At the GGA-PBEsol level, ordered ScGa0.5Al0.5O3 [No. 187] shows an electron effective mass of 0.54 m_e.
At the LAK level, Ga7P5As2 [No. 160] shows an electron effective mass of 0.22 m_e.